DFT results

r2SCAN+rVV10 with HSE06 band edges run on Ta₂Ni(101)/AlN(101̄0) (remark: this method failed a lab check: a barrier's change between two metals on one substrate) finished: electron barrier = 2.39 eV, hole barrier = 3.26 eV
r2SCAN+rVV10 with HSE06 band edges run on CuS₂(110)/ScPdSb(110) (remark: this method failed a lab check: a barrier's change between two metals on one substrate) finished: electron barrier = 0.59 eV, hole barrier = -0.19 eV
r2SCAN+rVV10 with HSE06 band edges run on ScGe(010)/perovskite CaSnO₃(001) (remark: this method failed a lab check: a barrier's change between two metals on one substrate) finished: electron barrier = 0.08 eV, hole barrier = 4.13 eV
DFT (r2SCAN) run on S substituting for Si at the TiSi(010)/Si(110) interface, 1.59·10¹⁴ at./cm² (remark: an idealized interface; this method failed its lab check) finished: electron barrier = 0.24 eV, hole barrier = 0.54 eV